Task: estimate the MS2 result for Hf3Se5S (P31m) (remark: doubtful: it includes the strain energy of another functional's geometry).
Answer: enthalpy of formation -1.41 eV per atom

Q: What does DFT (PBE) give for NbTaSc2O8 (P1)?
A: The enthalpy of formation is -3.07 eV per atom.